Calculated properties

* InGaZnO4 glass, one Ar atom, guest at the saddle point, in the migration bottleneck of one glass model, centred 0.75 Å from the nearest atom before gas insertion, tightest contact Ar to In 2.70 Å: r2SCAN+rVV10 (remark: a learned potential made the glass; bonds of the glass change; the gas only turns or shifts at the saddle; a lower path may be missing) harmonic vibrational frequency of the guest's highest mode with the glass atoms frozen 250 cm-1, ω_harm of the guest (2nd highest mode, fixed host) 190 cm-1
* Nb2O5 glass, one N2 molecule, at one cell's bottleneck, in a ring of 7 Nb and 7 O atoms, centred 2 Å from the nearest atom of the undisturbed glass, closest contact N to O 2.38 Å, at the transition state: r2SCAN+rVV10 (remark: a learned potential made the glass; bonds of the glass change; a lower path may be missing) harmonic vibrational frequency of the guest's highest mode with the glass atoms frozen 2450 cm-1, ω_harm of the guest (2nd highest mode, fixed host) 340 cm-1, ω_harm of the guest (3rd highest mode, fixed host) 310 cm-1, 4th highest harmonic normal-mode frequency of the gas species with the glass network fixed 220 cm-1, 5th highest harmonic normal-mode frequency of the gas species with the glass network fixed 170 cm-1
* GeSe2 glass, one CH4 molecule, guest at the saddle point, in the migration bottleneck of one glass model, centred 2.25 Å from the nearest atom before gas insertion, tightest contact H to Se 2.77 Å: r2SCAN+rVV10 (remark: a learned potential made the glass) harmonic vibrational frequency of the guest's highest mode with the glass atoms frozen 3160 cm-1, ω_harm of the guest (2nd highest mode, fixed host) 3140 cm-1, ω_harm of the guest (3rd highest mode, fixed host) 3130 cm-1, 4th highest harmonic normal-mode frequency of the gas species with the glass network fixed 3000 cm-1, 5th highest harmonic normal-mode frequency of the gas species with the glass network fixed 1530 cm-1, 6th highest harmonic normal-mode frequency of the gas species with the glass network fixed 1520 cm-1
* TiSi2O6 glass, one Cl2 molecule, at rest in the deepest energy well of a single cell, centered 3.08 Å from the closest atom of the undisturbed matrix, with a closest contact of 2.97 Å between Cl and Ti: r2SCAN+rVV10 (remark: a learned potential made the glass; for the intact gas, which may also react with the glass) harmonic vibrational frequency of the guest's highest mode with the glass atoms frozen 540 cm-1, ω_harm of the guest (2nd highest mode, fixed host) 110 cm-1, ω_harm of the guest (3rd highest mode, fixed host) 90 cm-1, 4th highest harmonic normal-mode frequency of the gas species with the glass network fixed 80 cm-1, 5th highest harmonic normal-mode frequency of the gas species with the glass network fixed 60 cm-1, 6th highest harmonic normal-mode frequency of the gas species with the glass network fixed 40 cm-1
* MgAl2O4 glass, one He atom, at rest in the deepest energy well of a single cell, centered 2.5 Å from the closest atom of the undisturbed matrix, with a closest contact of 2.51 Å between He and Mg: r2SCAN+rVV10 (remark: a learned potential made the glass) harmonic vibrational frequency of the guest's highest mode with the glass atoms frozen 300 cm-1, ω_harm of the guest (2nd highest mode, fixed host) 190 cm-1, ω_harm of the guest (3rd highest mode, fixed host) 160 cm-1
* amorphous Si44O66 (SiOₓ, x = 1.5), one HF molecule, at one cell's bottleneck, in a ring of 8 Si and 7 O atoms, centred 1.81 Å from the nearest atom of the undisturbed glass, closest contact H to O 1.68 Å, at the transition state: r2SCAN+rVV10 (remark: the glass is a bond-switching model) harmonic vibrational frequency of the guest's highest mode with the glass atoms frozen 3480 cm-1, ω_harm of the guest (2nd highest mode, fixed host) 890 cm-1, ω_harm of the guest (3rd highest mode, fixed host) 530 cm-1, 4th highest harmonic normal-mode frequency of the gas species with the glass network fixed 300 cm-1, 5th highest harmonic normal-mode frequency of the gas species with the glass network fixed 180 cm-1
* Zr2Al2O7 glass, one N2 molecule, at rest in the deepest energy well of a single cell, centered 1.53 Å from the closest atom of the undisturbed matrix, with a closest contact of 2.24 Å between N and O: r2SCAN+rVV10 (remark: a learned potential made the glass; bonds of the glass change; for the intact gas, which may also react with the glass) harmonic vibrational frequency of the guest's highest mode with the glass atoms frozen 2440 cm-1, ω_harm of the guest (2nd highest mode, fixed host) 400 cm-1, ω_harm of the guest (3rd highest mode, fixed host) 290 cm-1, 4th highest harmonic normal-mode frequency of the gas species with the glass network fixed 270 cm-1, 5th highest harmonic normal-mode frequency of the gas species with the glass network fixed 250 cm-1, 6th highest harmonic normal-mode frequency of the gas species with the glass network fixed 210 cm-1
* SnO2 glass, one H2 molecule, at one cell's bottleneck, in a ring of 5 Sn and 5 O atoms, centred 1.66 Å from the nearest atom of the undisturbed glass, closest contact H to O 1.70 Å, at the transition state: r2SCAN+rVV10 (remark: a learned potential made the glass; for the intact gas, which may also react with the glass) harmonic vibrational frequency of the guest's highest mode with the glass atoms frozen 4100 cm-1, ω_harm of the guest (2nd highest mode, fixed host) 920 cm-1, ω_harm of the guest (3rd highest mode, fixed host) 820 cm-1, 4th highest harmonic normal-mode frequency of the gas species with the glass network fixed 620 cm-1, 5th highest harmonic normal-mode frequency of the gas species with the glass network fixed 510 cm-1
* amorphous La2Si2O7, one Kr atom, at one cell's bottleneck, centred 1.67 Å from the nearest atom of the undisturbed glass, closest contact Kr to O 2.85 Å, at the transition state: r2SCAN+rVV10 (remark: a learned potential made the glass; bonds of the glass change; a lower path may be missing; the top is approximate, as no saddle converged) harmonic vibrational frequency of the guest's highest mode with the glass atoms frozen 190 cm-1, ω_harm of the guest (2nd highest mode, fixed host) 120 cm-1
* GeS2 glass, one Kr atom, guest at the saddle point, in the migration bottleneck of one glass model, centred 1.94 Å from the nearest atom before gas insertion, tightest contact Kr to S 3.22 Å: r2SCAN+rVV10 (remark: a learned potential made the glass) harmonic vibrational frequency of the guest's highest mode with the glass atoms frozen 110 cm-1, ω_harm of the guest (2nd highest mode, fixed host) 80 cm-1